Computed values

Calculations on the (1 1 0) face of GaP (gallium phosphide) (space group F$\bar{4}$3m) (19.3 Å slab, relaxed in the 1×1 cell, cut between atomic planes 1.93 Å apart, with Ga and P outermost on both sides, for the Ga atom 0.61 Å below the outermost atom) with r²SCAN yield an outward relaxation relative to the bulk-terminated position of -0.42 angstrom, a displacement parallel to the surface from the ideal bulk site of 0.36 angstrom, a net Bader charge of 0.82 e and a d$_{min}$(Ga-P) of 2.319 angstrom.
With r2SCAN + T-matrix and Boltzmann transport, we obtain for substitutional Sc on the In site in zinc-blende InAs (neutral, 1e20 defects/cm³) (remark: this method missed its lab check; the host's gap nearly or wholly closes in this functional) a lattice thermal conductivity (LTC) at T = 200 K of 21.5 W m⁻¹ K⁻¹, a lattice thermal conductivity (LTC) at T = 400 K of 11.8 W m⁻¹ K⁻¹ and a lattice thermal conductivity (LTC) at T = 600 K of 7.90 W m⁻¹ K⁻¹.